We ran PET-OMAD-S (machine-learned potential) on GaAl2Sb3 in C222_1 and found that its shear modulus (VRH average) is 28.55 GPa, its aggregate Young's modulus Y (VRH) is 71.39 GPa, its polycrystalline Poisson's ratio ν (Hill average) is 0.250, its Vickers hardness HV from an empirical formula is 4.311 GPa, its longitudinal wave velocity of the polycrystalline aggregate is 4.281 km/s and its polycrystalline shear wave velocity is 2.470 km/s. When Tl3BiS4 in I4/mmm is calculated with PET-MAD-S 1.6 (machine-learned potential), the shear modulus (VRH average) is 17.34 GPa, the aggregate Young's modulus Y (VRH) is 46.42 GPa, the C11 is 89.61 GPa, the C12 is 47.01 GPa, the C13 is 25.43 GPa and the C33 is 67.06 GPa.